At the DFT (r2SCAN) level, LaMg3N3 (P6_3/m) shows an effective mass of electrons of 0.41 m_0. According to r²SCAN+rVV10, O3Rb2Sn2 (Pmmn) has an effective mass of electrons of 0.48 m_0. According to DFT (r2SCAN), GaAlN2 (Pmm2) has an effective mass of electrons of 0.26 m_0. According to DFT (r2SCAN), LiO4Re (P2/c) has an effective mass of electrons of 1.88 m_0. According to r²SCAN+rVV10, Rb2AgBr3 (Pnma) has an effective mass of electrons of 0.38 m_0. At the DFT (r2SCAN) level, AgHg2I2Sb (I-42d) shows an effective mass of electrons of 0.12 m_0. According to r²SCAN+rVV10, Se2SrTl2 (R-3m) has an effective mass of electrons of 0.47 m_0. According to DFT (r2SCAN), CaP (P-62m) has an effective mass of electrons of 0.34 m_0. According to DFT (r2SCAN), LiNaSb2Zn2 (I-42d) has an effective mass of electrons of 0.14 m_0. At the DFT (r2SCAN) level, CaGaSiN3 (Cc) shows an effective mass of electrons of 0.89 m_0. At the DFT (r2SCAN) level, orthorhombic Ca2Si shows an effective mass of electrons of 0.30 m_0. According to DFT (r2SCAN), ClCrSe (Pmmn) has an effective mass of electrons of 0.66 m_0.